Simulation summary

trigonal CdZnS2 (P3m1), -3.6% axial strain in the [0001] direction by PET-OMat-S (machine-learned potential) → atomic volume 22.8 Å^3/atom
NbSSe (P-6m2), P-6m2 order with 5% unlike pairs by PBE+D3(BJ) → atomic volume 19.3 Å^3/atom